| Compound | Space group | Case | Method | Remark | Slope of the formation energy with tensile biaxial strain in the (001) plane (charge -2, Fermi level at the valence band top) [meV/%] | Slope of the formation energy with tensile strain under uniaxial stress along [100] (charge -2, Fermi level at the valence band top) [meV/%] |
|---|---|---|---|---|---|---|
| monoclinic hafnium oxide | P2_1/c | (F_i + Ti_Hf) complex, in its lowest form at each charge | DD-r2SCAN | the supercell may bias an open shell's anisotropy; not checked against measurements | 11 | -45 |